Computed values

breakdown of CCHCHCC(C)O already adsorbed on iridium (111) into CCHCHC* and CCO*
functional: optB88-vdW//rev-vdW-DF2
remark: the same calculation in rev-vdW-DF2 missed its lab check
activation energy (E_a) relative to the adsorbed reactant state: 0.78 eV

CHOH* → COH* + H* on the Al-terminated RuAl(100) surface
functional: optB88-vdW//rev-vdW-DF2
remark: the same calculation in rev-vdW-DF2 missed its lab check
activation energy (E_a) relative to the adsorbed reactant state: 1.10 eV

Si2H6* → 2 SiH3* on Si-precovered Mo(110) (10.7 Si/nm²), lateral cell area: 1.12 nm²
functional: RPBE//rev-vdW-DF2
remark: the reactant is unbound in this method, so this means little
activation energy (E_a) relative to the adsorbed reactant state: 0.86 eV

dissociation of adsorbed CNC(CH3)NC into adsorbed CNC(CH2)NC and H on O-precovered Rh(111) (9.9 O atoms per nm²), lateral cell area: 1.01 nm²
functional: rev-vdW-DF2
remark: this method missed its lab check on clean surfaces' barriers; the layer rearranges into a higher form than its reference, and a lower one may exist; the search may have missed a lower arrangement of the layer
activation energy (E_a) relative to the adsorbed reactant state: 2.28 eV
reverse barrier height, E_b,rev, from products at infinite separation on the surface: 1.09 eV
ΔΔE_TS (covered − clean, each vs. gas phase): 2.51 eV

reaction Al(Me-amd)(CH3)* → Al(CH3)* + Me-amd* on Ru(10-11), Me-amd: N,N'-dimethylacetamidinate
functional: RPBE//rev-vdW-DF2
activation energy (E_a) relative to the adsorbed reactant state: 0.40 eV

CH3CH2CH2(ads) → CH3CHCH2(ads) + H(ads) on Si-terminated IrSi(011) (axes b < a < c)
functional: optB88-vdW//rev-vdW-DF2
remark: the same calculation in rev-vdW-DF2 missed its lab check
activation energy (E_a) relative to the adsorbed reactant state: 1.11 eV

SiHI* → SiI* + H* on the Si-terminated NbSi2(10-12) surface
functional: rev-vdW-DF2
remark: this method missed its lab check
activation energy (E_a) relative to the adsorbed reactant state: 0.02 eV

the reaction SiCl3OH* → SiCl2OH* + Cl* on Si-terminated tetragonal MoSi2(112)
functional: RPBE//rev-vdW-DF2
remark: the reactant is unbound in this method, so this means little
activation energy (E_a) relative to the adsorbed reactant state: 1.00 eV